{"formula": "Na₄Br₃I", "sg": "Pm3̄m", "xc": "r2SCAN meta-GGA", "directionally averaged hole effective mass (harmonic mean) [m_0]": 0.972}
{"formula": "HgInSe", "sg": "P6̄m2", "xc": "HSE06 hybrid DFT", "calculated smallest valence-to-conduction band gap at the same k-point [eV]": 1.172}
{"formula": "MnCo", "sg": "Pm3̄m", "case": "(110)-plane biaxial strain: +2.4%", "xc": "HSE06 hybrid DFT", "calculated bandgap energy [eV]": 0.00}
{"formula": "L10 ZnPt", "xc": "r2SCAN meta-GGA", "average DOS within approximately ±0.4 eV of the Fermi level [states/eV per atom]": 0.203, "largest normal-mode wavenumber at the simulation cell's Brillouin-zone center [1/cm]": 217.3}